wurtzite GaN, Al_Ga-Fe_Ga associate, total spin moment of 5 μB in the 0 charge state and 4 μB in the -1 charge state / r2SCAN (remark: one charge would lose its carrier to a band; such energies were too low in their lab check) / vertical excitation energy from the defect level to the CBM, initial charge state -1: 0.38 eV / vertical optical emission energy, defect to valence band, charge -1 before capture: 1.98 eV
β-Ga2O3 (C2/m), Zr on Ga's site next to a vacancy of O, on the Ga site with 6 O neighbours at a mean 2.00 Å and the O site with 3 Ga neighbours at a mean 1.87 Å, net spin 0 μB at charge +1 and 1 μB at charge 0 / HISS (remark: the pair isn't bound at some charges; such values missed their lab check) / vertical excitation energy from the defect level to the CBM, initial charge state 0: 1.89 eV
monoclinic HfO2, Mg_Hf-H_i associate, total magnetization (μB): 1 for q = -2, 0 for q = -3, metastable minimum for q = -2 / HSE06 (remark: one charge is never the lowest (negative U); the pair isn't bound at some charges; such energies were too low in their lab check) / vertical excitation energy from the defect level to the CBM, initial charge state -3: 4.30 eV
ordered Hf0.5Zr0.5O2 (Pc, #7), Sc_Hf-H_i associate, total spin moment of 1 μB in the -1 charge state and 0 μB in the -2 charge state / HISS (remark: one charge is never the lowest (negative U); such values missed their lab check) / vertical excitation energy from the defect level to the CBM, initial charge state -2: 5.34 eV